Simulation summary

| compound | space group | case | method | remark | vacuum work function [eV] | expt. |
|---|---|---|---|---|---|---|
| tetragonal MnCo8 | I4/mmm | (001)-oriented surface, 6.9 Å thick film | DFT-HSE06 | doubtful: the cells may be in different spin or electronic states, so their differences needn't come from the stated change | 4.02 | - |
| tetragonal Y4ScCu5 | P4/mmm | (110)-oriented surface, 9.6 Å thick film | DFT (LDA) | - | 3.48 | - |
| tetragonal Nb3B2 | P4/mbm | (101)-oriented surface, 5.8 Å thick film | r2SCAN+SOC | - | 3.68 | Nb3B2 (P4/mbm): work function 3.37 eV (298 K) |
| orthorhombic CrMoAs2 | Pmc2_1 | (010)-oriented surface, 18.7 Å thick film | DFT (LDA) | - | 3.81 | - |
| hexagonal TiAuAl | P6_3/mmc | (11-20)-oriented surface, 8.8 Å thick film | DFT-PBEsol | - | 4.67 | - |
| rhombohedral Co2Pd3 | R-3m | (10-11)-oriented surface, 4.6 Å thick film | DFT-PBEsol | - | 5.07 | - |
| Mn2Te3 | P63/mcm | (10-11) surface, 8.1 Å film | HLE17 | - | 5.65 | - |
| LaIr | P63/mmc | (10-10) surface, 7.7 Å film | vdW-DF-cx | - | 1.73 | - |